Mg4Mn5V6O24 [I-4, No. 82], element: Mg
functional: r²SCAN+U
computed bandgap after full magnesium extraction: 0.83 eV